First-principles data

| formula | system | functional | result |
|---|---|---|---|
| gaseous SbCl3(OMe2) | - | PBE0-D3(BJ) | min. d(Sb-Cl) (central atom–ligand) 2.351 angstrom; maximum centre–ligand Sb–Cl bond distance 2.364 angstrom; distance from the central Sb to the ligand O atom 2.711 angstrom; IAO atomic charge at the Sb centre 1.09 e; net atomic charge of the central antimony atom by Bader partitioning 1.65 e |
| gaseous SbCl3(NH3) | - | PBE0-D3(BJ) | min. d(Sb-Cl) (central atom–ligand) 2.356 angstrom; maximum centre–ligand Sb–Cl bond distance 2.383 angstrom; distance from the central Sb to the ligand N atom 2.669 angstrom; IAO atomic charge at the Sb centre 1.08 e; net atomic charge of the central antimony atom by Bader partitioning 1.64 e |
| gaseous SbCl3(PH3) | name: trichloro(phosphine)antimony | ωB97X-D3(BJ) | shortest center-to-ligand Sb-Cl distance 2.332 angstrom; longest centre–ligand distance r_max(Sb–Cl) 2.344 angstrom; r(Sb-P) 3.208 angstrom; minimum Cl-Sb-Cl angle 95 deg; largest angle subtended at Sb by two Cl atoms 97 deg; smallest Cl–Sb–P valence angle 75 deg |
| gaseous SbCl2Br⁻ | doublet, anion of: bromodichloroantimony | ωB97X-D3(BJ) | shortest center-to-ligand Sb-Cl distance 2.365 angstrom; longest centre–ligand distance r_max(Sb–Cl) 2.563 angstrom; r(Sb-Br) 2.750 angstrom; smallest Br–Sb–Cl valence angle 90 deg; widest Br–Sb–Cl angle 179 deg; Cl–Sb–Cl angle 90 deg |